Computed values

Within HSE06, anti-ThCr2Si2-type La2BiO2 is found to have a DOS within ~0.4 eV of EF of 0.133 states/eV per atom.

Hf2VMoGa2 in P-4m2, no. 115 was studied in TM, where its DOS within ~0.4 eV of EF equals 0.653 states/eV per atom and its ΔE_mix vs. P4/nmm HfVGa and P4/nmm HfMoGa equals -27.57 meV atom⁻¹.

Cr3Si-type Nb3Pt was studied in OFR2, where its DOS within ~0.4 eV of EF equals 1.096 states/eV per atom.

MgSi in Pnma, no. 62 was studied in vdW-DF-cx, where its DOS within ~0.4 eV of EF equals 0.294 states/eV per atom.